First-principles data

formula  symmetry  system  functional  remark  result
intermetallic OsAl  Pm3̄m  I bound to the Al vacancy, I next to 8 Os and 6 Al, including the vacancy's formation, I taken from HI with release of H2, removed Al referred to the pure element  r2SCAN  not checked against measurements  heat of solution without zero-point correction 4.94 eV; E_sol (with ZPE) 4.96 eV
MgZnO2 (Pmc21) with Ga on 12.5% of the Mg sites (2.6×10²¹ cm⁻³)  -  ordered alloy, periodic array of neutral dopants, at the undoped r2SCAN lattice, no spin-orbit coupling  HSE06 on r2SCAN geometries  not checked against measurements  impurity potential seen by electrons 1.88 eV from E_C at a crystal momentum transfer of 0.96 Å⁻¹ (rms matrix element × V_cell) 59 eV Å³
F-terminated m-HfO₂(1̄11) (18.3 F nm⁻²)  -  N atom (bonded to 2 C and Si, and to Hf of the surface; one of 2 alike) of intact adsorbed SiH(NMe2)3, coverage 0.76 per nm²  PBEsol ΔSCF on r2SCAN+rVV10 geometries  not checked against measurements; the surface is metastable, as it has a lower form; a bond of the surface opens  ΔBE(N 1s) vs. N bonded to 2 C and Si in SiH(NMe2)3(g) 2.73 eV
bixbyite In2O3  Ia-3  Cd on In's site, on the In site with 6 O neighbours at a mean 2.19 Å, net spin 1 μB at charge 0 and 0 μB at charge -1  r2SCAN + one-dimensional multiphonon theory with HSE06 coupling  the host also self-traps holes; from an extrapolated curve; near or past the s-wave limit, so it only shows fast capture; such values missed their lab check badly, and real capture can be far faster  direct NMP hole capture cross section, 300 K, charge state -1 9e-14 cm²